First-principles data

zinc-blende boron nitride, boron interstitial, charge 0, spin 1/2, about C2v symmetry, nucleus: N with 4 B at 1.52 to 1.58 Å, 2.23 Å from the atom with the most spin, mean of 4 alike | HSE06 | ¹⁴N HFC principal value A$_{ii}$ (lowest in magnitude) 7.58 MHz | ¹⁴N principal hyperfine coupling constant (middle by magnitude) 7.65 MHz | ¹⁴N HFC tensor principal value of greatest magnitude 11.2 MHz | core-polarization correction to the ¹⁴N Fermi-contact hyperfine coupling -0.79 MHz
Si2N2O [Cmc21], vacancy of N next to a vacancy of Si, charge +1, spin 1, about C1 symmetry, nucleus: N with 1 N at 1.40 Å and 2 Si at 1.87 to 1.93 Å, 3.67 Å from the atom with the most spin | HSE06 | ¹⁴N HFC principal value A$_{ii}$ (lowest in magnitude) -0.90 MHz | ¹⁴N principal hyperfine coupling constant (middle by magnitude) -1.27 MHz | ¹⁴N HFC tensor principal value of greatest magnitude 31.8 MHz | core-polarization correction to the ¹⁴N Fermi-contact hyperfine coupling -10.8 MHz
wurtzite gallium nitride, gallium interstitial, charge +2, spin 1/2, about C3v symmetry, nucleus: N with 5 Ga at 1.95 to 2.23 Å, 1.95 Å from the atom with the most spin, mean of 3 alike | HSE06 | ¹⁴N HFC principal value A$_{ii}$ (lowest in magnitude) 29.7 MHz | ¹⁴N principal hyperfine coupling constant (middle by magnitude) 29.7 MHz | ¹⁴N HFC tensor principal value of greatest magnitude 39.8 MHz | core-polarization correction to the ¹⁴N Fermi-contact hyperfine coupling -2.76 MHz
wurtzite AlN [P63mc], O on N's site next to interstitial H, charge +1, spin 1/2, about Cs symmetry, nucleus: N with 4 Al at 1.89 to 1.92 Å and 1 H at 2.14 Å, 2.14 Å from the atom with the most spin | HSE06 (remark: this charge is never the stable one) | ¹⁴N HFC principal value A$_{ii}$ (lowest in magnitude) 5.79 MHz | ¹⁴N principal hyperfine coupling constant (middle by magnitude) 5.81 MHz | ¹⁴N HFC tensor principal value of greatest magnitude 14.6 MHz | core-polarization correction to the ¹⁴N Fermi-contact hyperfine coupling -2.59 MHz